Within SevenNet-l3i5 (machine-learned potential), monoclinic ordered Mg0.25Zn0.75O (space group Cm) is found to have a ΔHf of -1.7 eV per atom.